- m-zirconium dioxide, yttrium–yttrium complex (YZr–YZr): hybrid DFT (HSE06) (remark: shallow levels aren't counted) lower limit of the stable charge-state range -2 e
- zinc-blende cadmium telluride (space group F4̄3m), vacancy–phosphorus complex (VTe–PTe): hybrid DFT (HSE06) (remark: the host may rearrange around P_Te–v_Te(-1); shallow levels aren't counted) lower limit of the stable charge-state range -1 e